{"formula": "silicon vacancy near the interface of SiO₂ with the two polar faces of 4H-SiC in model 3", "case": "3.2 Å into 4H-SiC from interface 1 (Si face, (0001), 4H-SiC/SiO₂), site bonded to 4 C", "xc": "DFT (r2SCAN)", "remark": "one site in one model; a metastable level in HSE06; the defect moves or rebonds away from this site; the same calculation in HSE06 missed its lab check", "(+1/-1) charge transition level above the VBM of 4H-SiC [eV]": 1.17}
{"formula": "Si vacancy (V_Si) near the Al₂O₃/4H-SiC(0001) interface", "case": "0.8 Å into 4H-SiC from interface 1, the Si face (0001) against Al₂O₃, site bonded to 3 C + 1 O", "xc": "HISS", "remark": "one site in one model; a metastable level in HSE06; the defect moves or rebonds away from this site; includes a wider rearrangement of the stack; a broken-symmetry spin state; the same calculation in HSE06 missed its lab check", "(0/-1) charge transition level above the VBM of 4H-SiC [eV]": 1.37}